Crystal, Case, Method, Remark, Average ICOHP of the Br-Y bonds for added Br coordinated to 3 Y [eV], Average covalent bond order ICOBI between Br and Y for newly added Br bonded to 3 Y
initially bare bixbyite Y2O3(111) surface at an adsorbed HBr coverage of 4.6 nm⁻², simulation cell with a 1.94 nm² cross-section parallel to the surface, r2SCAN+rVV10, "a rebuilt layer, which a real surface needn't reach; from a provisional projection", -2.07, 0.33